Within hybrid DFT (HSE06), orthorhombic CeS3 [Cmcm] is found to have a theoretical layer band gap of 1.70 eV. Co_Ga in tetragonal GaCd2AgSe4 [I-42m] (at the allowed chemical potentials that minimize its formation energy) was studied in r2SCAN+rVV10 with HSE06 band edges, where its formation energy with Fermi level in mid gap equals 0.77 eV.